{"compound": "amorphous Al2O3 with 7.2 OH/nm²", "system": "reaction O-H* + Mo(MeCp)(CO)2(NO) → O-Mo(CO)2(NO)* + MeCpH (Mo(MeCp)(CO)2(NO) = dicarbonyl(methylcyclopentadienyl)(nitrosyl)molybdenum) at a full inhibitor layer of acetic acid (bound by AcOH + OH* → C2H3O2* + H2O; 5.4 per nm²), in-plane cell area 1.11 nm², pressure of the gas 10 Pa", "method": "transition-state theory on rev-vdW-DF2//r²SCAN+rVV10", "remark": "not checked against measurements; one patch of a glass that a learned potential made; the reference layer relaxed to a lower form; the slab has a lower form; with estimated vibrations", "common logarithm of the net per-site reaction rate in s⁻¹ at 150 °C, competition from other reactions ignored": -32.5, "common logarithm of the net per-site reaction rate in s⁻¹ at 250 °C, competition from other reactions ignored": -26.7, "common logarithm of the net per-site reaction rate in s⁻¹ at 350 °C, competition from other reactions ignored": -22.8}